formula	system	theory	remark	Et − Ev (+3/+2), a-In2O3 [eV]	Et − Ev (+2/+1), a-In2O3 [eV]	Et − Ev (+2/0), a-In2O3 [eV]	Et − Ev (+1/0), a-In2O3 [eV]
O vacancy with 2 neighboring O replaced by 2 N, near the a-HfO2/a-In2O3 interface	a-HfO2 side of interface 1, d = 0.0 Å	r²SCAN	one site in one model; one charge is only metastable; the defect moves or rebonds away from this site; includes a wider rearrangement of the stack; the same calculation in HSE06 missed its lab check	1.62	2.14	1.70	1.26